Q: What does MACE-MPA-0+D3(BJ) (machine-learned potential) give for Na substituting for In in zinc-blende InSb (F-43m) (1 in 16)?
A: The substitution energy is 0.41 eV.

Task: estimate the r²SCAN result for a neutral La vacancy (VLa) in orthorhombic In4IrLa (Pmma, orthorhombic) (24-atom cell, chemical potentials of the pure elements).
Answer: formation energy 2.70 eV

Q: What does GGA-PBEsol give for orthorhombic HgMgS3Zn (100) (Imm2, orthorhombic) (7.9-Å-thick slab)?
A: The surface energy is 0.43 J/m2.

Q: What does r²SCAN give for orthorhombic GaGe2Ir (110) (Cmcm, orthorhombic) (7.1-Å-thick slab)?
A: The surface energy is 1.25 J/m2.

Q: What does HSE give for rhombohedral Ca2LuO6Sb (11-20) (R-3, rhombohedral) (5.7-Å-thick slab)?
A: The computed smallest direct gap is 3.772 eV.

Task: estimate the SevenNet-0+D3(BJ) (machine-learned potential) result for S-site As (AsS) in tetragonal S2SeTeZn4 (P-4m2, tetragonal) (site fraction 1/8).
Answer: substitution energy 1.74 eV

Q: What does PET-MAD-S 1.6 (machine-learned potential) give for a neutral Tl vacancy (VTl) (6-fold site) in monoclinic Br5Cs2Tl3 (C2/m, monoclinic) (30-atom cell, chemical potentials of the pure elements)?
A: The formation energy is 1.68 eV.

Task: estimate the HSE result for hexagonal CrMoPt6 (P-6m2, hexagonal).
Answer: density of states within about 0.4 eV of the Fermi level 0.682 states/eV per atom, spin polarisation near the Fermi level 14.64 % and largest spin moment on one atom 3.529 μB

Q: What does HSE03+SOC give for orthorhombic CdSb11Si4Ti8 (Imm2, orthorhombic)?
A: The density of states within about 0.4 eV of the Fermi level is 0.369 states/eV per atom.

Task: estimate the r²SCAN result for a neutral Ru interstitial in Ru3Pd2Ni3Ge8 (Pm) (32-atom cell, from the pure elements).
Answer: formation energy 2.66 eV

Q: What does HSE give for FePt3 (P4/mmm)?
A: The density of states within about 0.4 eV of the Fermi level is 0.473 states/eV per atom and the largest spin moment on one atom is 3.899 μB.
Experiment gives FePt3 (Cu3Au type, Pm-3m) an ordered moment of 3.3 μB (for Fe, 0 K, saturation moment).

Q: What does r²SCAN give for Au-site Pb (PbAu) in purple gold (AuAl2) (site fraction 1/16)?
A: The lattice constant a is 6.045 Å, the mean distance from the doped site to its 8 nearest neighbours is 2.844 Å and the change in volume per atom is 1.734 %.